| Formula | Symmetry | Case | Method | Remark | Result |
|---|---|---|---|---|---|
| niobium diboride (NbB2) | No. 191 | chromium interstitial defect | PBEsol on r²SCAN geometries | not checked against measurements; it pushes an atom of B off its site | solution energy (against bulk Cr) 7.15 eV |
| IrO2 | P42/mnm | He migration by the interstitial mechanism, in the fastest direction, along [001], under 1 bar of He, as if the solution stayed dilute and no compound formed | r²SCAN + harmonic transition-state theory | not checked against measurements; rough, as the barrier is comparable to kT | log10 of the permeability in atoms/(m s) (100 °C) -13.9; log10 of the permeability in atoms/(m s) (400 °C) -0.7; log10 of the permeability in atoms/(m s) (800 °C) 5.5 |
| titanium(IV) carbide (TiC) | No. 225 | oxygen trapped by the titanium vacancy, O coordinated by 5 Ti and 2 C, host C displaced from the lattice sites | r2SCAN meta-GGA | - | shortest O-Ti distance 2.06 Å; shortest O-C distance 2.67 Å; distance of O from the nearest ideal C site (a vacated one) 0.17 Å; distance of O from the nearest vacated Ti site 2.3 Å |
| W(NtBu)2(NMe2)2 adsorbed on bare Cu2O(111) | - | coverage 0.81 per nm², intact | RPBE-D3//r²SCAN+rVV10 | not checked against measurements | adsorption energy (negative if bound) -3.60 eV |
| bare InAs(110) surface with no adsorbates | - | band of the symmetric C-H stretch of CH3 bonded to Si (3 modes per cell) at the reacting site after the step SiMe3(NMe2) → SiMe3* + NMe2*, 1.6 nm² surface cell | rev-vdW-DF2 | the product may have lower forms | mean length of the stretching bonds 1.104 Å |
| the gas-phase ion-pair formation e⁻ + Si(CH2SiMe3)Cl3 → Si(CH2SiMe3)Cl2⁺ + Cl⁻ + e⁻ | - | - | CCSD(T)//ωB97X-D3(BJ) | not checked against measurements | thermochemical threshold energy at 0 K 7.98 eV |
| C interstitial near the SiO2/4H-SiC(1-100) interface | - | depth 6.2 Å on the 4H-SiC side of interface 2, 1-C/2-Si bonded at q = +2, 4-fold Si bonded at q = -2 | r2SCAN meta-GGA | one site in one model; shallow levels aren't counted; the defect moves or rebonds away from this site; its depth differs with its charge | stable charge with the Fermi level at the VBM of 4H-SiC 2 e; stable charge with the Fermi level at the CBM of 4H-SiC -2 e |
| anatase TiO2 | I41/amd | Cu on Ti's site, net spin 2 μB at charge -1 and 1 μB at charge -2 | r2SCAN meta-GGA | the carrier changes its orbital on the way; from an extrapolated curve; such barriers missed their lab check, and real ones can be far lower | classical capture barrier from the configuration-coordinate curves (electron capture at charge -1) 0.01 eV |
| amorphous Ga-Zn-O with Ga:Zn = 1:1 | - | O atom (bonded to 1 Ga and 2 Zn; 2.83 Å from the defect) at an O vacancy holding one H (charge +1; as H on metal; the missing O was bonded to 3 Ga; nearest metals Ga at 1.9 Å, Ga at 2.4 Å, Ga at 2.8 Å, Zn at 2.9 Å and Zn at 3.4 Å) | r2SCAN meta-GGA | not checked against measurements; a learned potential made the glass; without the cell's charged background, about 0.2 eV higher per unit of positive charge; with the core hole its sign may differ | initial-state O 1s binding-energy shift (relative to its element's mean in the defect-free film) -0.04 eV; initial-state O 1s binding-energy shift (relative to the same atom without the defect) -0.18 eV |
| SiH3Cl* dissociation to SiH2Cl* and H* on the Co/Si-terminated CoSi(100) surface at a preadsorbed PF3 coverage of 4.3 nm⁻² | - | supercell area of 1.17 nm² | harmonic transition-state theory on r²SCAN+rVV10//rev-vdW-DF2 | the same calculation in rev-vdW-DF2 missed its lab check on clean surfaces' barriers; the slab's lower magnetic state isn't used | log10 of the backward rate constant in s⁻¹ (300 °C, per site at unit coverages) 11.8; log10 of the reaction probability per collision from the gas (300 °C, if the layer doesn't block it) 0.0 |
| clean (001) surface of monoclinic ZrO2 | - | ordered monolayer of the carboxylic acid C19H38O2 (R-COOH → RCOO* + H*, R = octadecyl, H* on a surface anion), 3.73 × 10¹⁴ molecules/cm², 1 per cell | BEEF-vdW on rev-vdW-DF2 geometries | this kind of calculation missed its lab check; such changes were mostly too negative; the surface may rebuild to a lower form; includes a rearrangement of the surface | change in work function on coating (the step in the vacuum level, with no band bending) -1.46 eV |
| amorphous GaF3 model | - | reaction Ga(C2H5)2* + F* + Zn(C2H5)2(g) → Ga(C2H5)3* + ZnF(C2H5)(g) at a top Ga atom (originally bonded to 5 F), 1.39 nm² supercell | HSE06-D3(BJ)//r²SCAN+rVV10 | not checked against measurements; a state may be metastable; one site of one small amorphous model | reaction energy of the ligand's uptake 0.27 eV |